First-principles data

CrRh5 (Cmmm), transition: Curie; r²SCAN linear response; mean-field Curie temperature by linear response 698 K; Curie-Weiss temperature by linear response 698 K; magnon bandwidth by linear response 236 meV